DFT results

With MACE-MPA-0 (machine-learned potential), we obtain for TiNi2Al5 (I4/mmm) a V/N of 13.8 Å³/atom.